First-principles data

Calculations on C15 HfZn2 in Fd-3m with BEEF-vdW yield a formation energy of -0.19 eV per atom.